| crystal | space group | case | method | remark | magnetization M [Bohr magnetons per atom] |
|---|---|---|---|---|---|
| HfMnAg | I4mm | - | DFT-PBEsol | - | 0.9 |
| PuTe (plutonium monotelluride) | Pm-3m, cubic | - | HSEsol | - | 3.0 |
| CrMoO6V2 | R3, rhombohedral | - | DFT-r2SCAN | doubtful | 0.1 |
| CdNiO2 | Pmmm, orthorhombic | cell parameters taken from MgNiO2 | LDA+U | - | 0.0 |